FeCo2Ni3 in P21/m by r²SCAN => mean Bader basin volume (Fe) 10.5 Å³, mean Bader basin volume (Co) 10.8 Å³, mean Bader basin volume (Ni) 10.9 Å³
C42H18F8O4 in P-1 by r²SCAN+rVV10 => mean Bader basin volume (C) 9.3 Å³, mean Bader basin volume (H) 6.2 Å³, mean Bader basin volume (O) 18.7 Å³, mean Bader basin volume (F) 15.6 Å³
Ba2Sr5Au4 in C2/m by r²SCAN => mean Bader basin volume (Ba) 35.7 Å³, mean Bader basin volume (Sr) 25.6 Å³, mean Bader basin volume (Au) 51.8 Å³
MgMnP2O7 in C2 by r²SCAN+U => mean Bader basin volume (Mg) 4.8 Å³, mean Bader basin volume (Mn) 10.7 Å³, mean Bader basin volume (P) 2.7 Å³, mean Bader basin volume (O) 14.3 Å³
C8H18BrNO2SZn in P-1 by r²SCAN+rVV10 => mean Bader basin volume (N) 11.2 Å³, mean Bader basin volume (H) 7.0 Å³, mean Bader basin volume (Zn) 12.5 Å³, mean Bader basin volume (C) 9.6 Å³, mean Bader basin volume (O) 15.4 Å³, mean Bader basin volume (S) 16.1 Å³
CaIr4B4 in P42/nmc by r²SCAN => mean Bader basin volume (Ca) 11.3 Å³, mean Bader basin volume (Ir) 16.7 Å³, mean Bader basin volume (B) 7.2 Å³
Na2O in Fm-3m by r²SCAN => mean Bader basin volume (Na) 9.1 Å³, mean Bader basin volume (O) 23.4 Å³
C38H30Cl2O2P2Ru in P-1 by r²SCAN+rVV10 => mean Bader basin volume (Ru) 13.9 Å³, mean Bader basin volume (H) 6.5 Å³, mean Bader basin volume (C) 11.5 Å³, mean Bader basin volume (P) 10.2 Å³, mean Bader basin volume (O) 19.3 Å³, mean Bader basin volume (Cl) 31.5 Å³
Sc4Bi3Se in Cmmm by r²SCAN+rVV10 => mean Bader basin volume (Sc) 12.5 Å³, mean Bader basin volume (Bi) 39.4 Å³, mean Bader basin volume (Se) 32.7 Å³
CsHI6 in P-1 by r²SCAN+rVV10 => mean Bader basin volume (Cs) 39.8 Å³, mean Bader basin volume (H) 5.3 Å³, mean Bader basin volume (I) 48.3 Å³
Mg3AgGa12 in P4/mmm by r²SCAN => mean Bader basin volume (Mg) 6.3 Å³, mean Bader basin volume (Ag) 18.4 Å³, mean Bader basin volume (Ga) 20.6 Å³
Cs4P2S9 in C2/c by r²SCAN+rVV10 => mean Bader basin volume (Cs) 38.0 Å³, mean Bader basin volume (P) 10.2 Å³, mean Bader basin volume (S) 31.8 Å³
LaRhH4 in Immm by r²SCAN => mean Bader basin volume (La) 20.1 Å³, mean Bader basin volume (Rh) 20.8 Å³, mean Bader basin volume (H) 6.3 Å³
Mg2NiGe in P63/mmc by r²SCAN => mean Bader basin volume (Mg) 6.7 Å³, mean Bader basin volume (Ni) 26.1 Å³, mean Bader basin volume (Ge) 25.6 Å³
TiMo3B4 in Amm2 by r²SCAN => mean Bader basin volume (Ti) 8.5 Å³, mean Bader basin volume (Mo) 13.1 Å³, mean Bader basin volume (B) 8.6 Å³
RbTl2SnBr5 in Cmcm by r²SCAN+rVV10 => mean Bader basin volume (Rb) 28.5 Å³, mean Bader basin volume (Tl) 33.4 Å³, mean Bader basin volume (Sn) 23.1 Å³, mean Bader basin volume (Br) 38.9 Å³